wurtz-stannite MgCu2SiSe4
functional: DFT-LDA
theoretical largest spacing between adjacent energy levels near the Fermi level: 0.787 eV
theoretical HOMO-LUMO gap: 0.787 eV

YScN2 in C2, neutral N vacancy (site 1 of 3), 36-atom cell, from the pure elements
functional: DFT-LDA
remark: doubtful: it includes the strain energy of another functional's geometry
energy of formation: 3.79 eV

cubic WMo3 in Fm-3m, No. 225
functional: EAM (force field)
average volume per atom: 15.8 Å3/atom

monoclinic arsenic selenide in P21/c, No. 14, Pb-on-As substitution (site 2 of 2), 1 in 16
functional: DFT-LDA
remark: doubtful: it relaxed to a cell whose proportions differ from the given one's by over 8%
theoretical HOMO-LUMO gap: 0.000 eV

tetragonal Rh2NiAl3 in P4/mmm, No. 123
functional: r2SCAN meta-GGA
bulk modulus K: 201 GPa

tetragonal Mg5RhCu4 in P4/mmm, No. 123
functional: optB86b-vdW
electronic density of states near the Fermi level (within about 0.4 eV): 0.318 states/eV per atom

BaRuIrGe2 in I-4m2, (100) surface, 4.3 Å film
functional: HISS
remark: doubtful
electronic density of states near the Fermi level (within about 0.2 eV): 0.591 states/eV per atom

monoclinic Ca3Ir2Si4 in C2/m, No. 12, Sr-on-Ca substitution (8-fold site), 1 in 9
functional: DFT (PBEsol)
substitution energy: 0.04 eV

triclinic MoRuIr6Co4 in P-1, No. 2
functional: r2SCAN meta-GGA
remark: doubtful
shear modulus (VRH average): 148.4 GPa
E_VRH: 379.7 GPa
largest normal-mode wavenumber at the simulation cell's Brillouin-zone center: 245.2 cm⁻¹
ΔH_mix relative to RuIr3Co2 (C2/m) and MoIr3Co2 (C2/m): -10.33 meV atom⁻¹
Poisson's ratio νH in the Hill approximation: 0.279
longitudinal wave velocity of the polycrystalline aggregate: 5.418 km s⁻¹

triclinic Sn3Ge2Se10 in P-1, No. 2
functional: PBE0-1/3
theoretical largest spacing between adjacent energy levels near the Fermi level: 1.837 eV
theoretical HOMO-LUMO gap: 1.837 eV

Ag3PSe4 in Pmn21, (100) surface, 15.7 Å film
functional: HLE17
electron affinity: 5.36 eV

Ir7Zn in Fm-3m
functional: r2SCAN meta-GGA
remark: doubtful
electronic density of states near the Fermi level (within about 0.4 eV): 0.748 states/eV per atom

NbAuAl2 in P4/mmm, neutral Al vacancy, 32-atom cell
functional: HSE03
electronic density of states near the Fermi level (within about 0.4 eV): 0.339 states/eV per atom

Ta2NbP, (010) film, about 14 Å thick (on the ordered crystal's own axes), with Mo for the outermost Nb
functional: HSE06 hybrid DFT
theoretical VBM–CBM gap: 0.00 eV

YFeGe in I4/mmm, (100) surface, 8.0 Å film
functional: SevenNet-l3i5 (machine-learned potential)
specific surface energy: 1.22 J m-2

Mg3Y3CuZnGa in P3
functional: r2SCAN meta-GGA
electronic density of states near the Fermi level (within about 0.4 eV): 0.694 states/eV per atom

trigonal Ta3W2Mo2P7 in P3m1, No. 156, Mn-on-W substitution (site 1 of 2), 1 in 6
functional: MACE-MPA-0 (machine-learned potential)
substitution energy: -0.20 eV

MgZn7O8 in C2, neutral O vacancy (site 3 of 4), 32-atom cell
functional: r2SCAN meta-GGA
theoretical largest spacing between adjacent energy levels near the Fermi level: 2.027 eV
theoretical HOMO-LUMO gap: 2.027 eV

rhombohedral LiAuH2 (11-20) in R-3m, No. 166, 7.8 Å film
functional: DFT (PBEsol)
specific surface energy: 0.44 J m-2

TaRu3 in R-3m
functional: r2SCAN meta-GGA
electronic density of states near the Fermi level (within about 0.4 eV): 1.048 states/eV per atom

MnN in I4/mmm, S substituting for N, 1 in 16
functional: SevenNet-0 (machine-learned potential)
remark: doubtful
substitution energy: 1.74 eV

trigonal AgAl5 (10-10) in P-3m1, No. 164, 12.4 Å film
functional: DFT (PBEsol)
electronic density of states near the Fermi level (within about 0.2 eV): 0.385 states/eV per atom

rhombohedral Te2Se in R3m, No. 160
functional: HSEsol
remark: doubtful
electron effective mass: 0.12 m0

Ru2CoAl3 in P4/nmm, neutral Al-on-Ru antisite (site 2 of 2), 24-atom cell
functional: HISS
electronic density of states near the Fermi level (within about 0.4 eV): 0.173 states/eV per atom

Ca2CuO2Cl2 in I4/mmm, (100) surface, 9.6 Å film
functional: DFT (PBEsol)
remark: doubtful
electron work function: 4.59 eV

tetragonal TiAgAl2 in I-4m2, No. 119
functional: r2SCAN+SOC
ΔEf: -0.16 eV atom⁻¹

triclinic Y2CoS2Te2O14 in P-1, No. 2, Hf-on-Y substitution, 1 in 4
functional: r2SCAN+rVV10
remark: doubtful: it includes the strain energy of another functional's geometry
substitution energy: 1.99 eV

monoclinic Mo3Si4Ge2 in C2, No. 5
functional: r2SCAN meta-GGA
average distance from Si to its 10 nearest neighbors: 2.647 Å
average distance from Ge to its 10 nearest neighbors: 2.657 Å

Ni4Zn3Ge in I4/mmm
functional: r2SCAN meta-GGA
average volume per atom: 11.7 Å3/atom

monoclinic HfZr3Sb2P2 in Cm, No. 8
functional: r2SCAN meta-GGA
electronic density of states near the Fermi level (within about 0.4 eV): 0.292 states/eV per atom

tetragonal Co4PdAl5 (1 1 0) in P4/mmm, No. 123, 7.9 Å film
functional: HSE06 hybrid DFT
remark: doubtful: it includes the strain energy of another functional's geometry
specific surface energy: 2.36 J m-2

trigonal SrCa2O3 in P-3m1, No. 164
functional: rigid-ion Morse (force field)
remark: without LO-TO splitting
highest optical phonon frequency at Γ: 542 cm⁻¹